Simulation summary

near-interfacial O_i defect in an a-Al₂O₃/a-InGaZnO₄ stack, 5.3 Å into the amorphous InGaZnO4 from interface 2, bonded to 1 Ga + 1 O + 1 Zn at charge +2, bonded to 1 Ga + 2 In at charge -2 by HISS (remark: one site in one model; the same calculation in HSE06 missed its lab check) => effective correlation energy U (charge 0) 0.95 eV
O at an interstitial site in low-density amorphous InGaZnO₄, ρ = 5.53 g cm⁻³, at a site where it rests at charge 0 as a peroxide ion, with O bonded to Zn at 2.05 Å, Zn at 2.05 Å, Zn at 2.35 Å, and O bonded to Zn at 2.14 Å, In at 2.20 Å, In at 2.26 Å by r2SCAN meta-GGA (remark: a learned potential made the glass; not checked against measurements, and a related check on crystals missed; a single hole may be bound too weakly; one site in one model) => effective correlation energy U -0.13 eV
N dopant at the O site of amorphous Ga-Zn-O with cation ratio Ga:Zn = 1:1, at an O site originally bonded to Ga at 1.80 Å, Ga at 1.83 Å, Zn at 1.95 Å by HSE06 hybrid DFT (remark: a learned potential made the glass; not checked against measurements, and a related check on crystals missed; a single hole may be bound too weakly; one site in one model) => effective correlation energy U 0.59 eV
N-containing SiO₂ on Si(001), Si dangling bond (backed by three Si, a model of the Pb1 centre) near the interface, 0.6 Å into the Si from interface 2 by TASK (remark: one site in one model; the same calculation in HSE06 failed its lab check) => effective correlation energy U (charge 0) 1.12 eV
interstitial H near the interface of amorphous Al2O3 on amorphous In3GaZn2O8, 0.5 Å into the amorphous In3GaZn2O8 from interface 1, bonded to 1 O at charge +1, bonded to 1 Ga + 1 Zn at charge -1 by HISS (remark: one site in one model; the same calculation in HSE06 missed its lab check) => effective correlation energy U (charge 0) -3.72 eV
molecular O₂ trapped interstitially in an amorphous In/Ga/Zn oxide, In:Ga:Zn = 3:1:2, at a site beside a void where it rests at charge 0 as a triplet O2 molecule, with O bonded to no metal, and O bonded to no metal by HISS (remark: a learned potential made the glass; not checked against measurements, and a related check on crystals missed; one site in one model) => effective correlation energy U 0.54 eV
Si vacancy close to the SiO₂/4H-SiC interface, SiO₂ covering both polar faces of the 4H-SiC, 6.4 Å into the 4H-SiC from interface 2, the C face, (000-1), of 4H-SiC against SiO2, at a site bonded to 4 C by HSE06 hybrid DFT (remark: one site in one model; this method missed its lab check) => effective correlation energy U (charge -2) 0.30 eV, effective correlation energy U (charge -3) 0.47 eV
molecule of O₂ occupying an interstice in an amorphous oxide of In and Ga in the atomic ratio 3:1, at a site beside a void where it rests at charge 0 as a triplet O2 molecule, with O bonded to In at 2.64 Å, and O bonded to In at 2.51 Å, In at 2.51 Å by HSE06 hybrid DFT (remark: a learned potential made the glass; not checked against measurements, and a related check on crystals missed; one site in one model; includes a lasting rearrangement of the glass) => effective correlation energy U 1.01 eV